Computed values

A (11-20) slab of NaMoO2 (R-3m) (thickness t = 7.1 Å) was studied in RPBE, where its density of states within about 0.2 eV of the Fermi energy equals 0.214 states/eV per atom.

A (010) slab of NaCd (Pmmn) (thickness t = 13.1 Å) was studied in LDA, where its specific surface energy equals 0.5 J/m^2.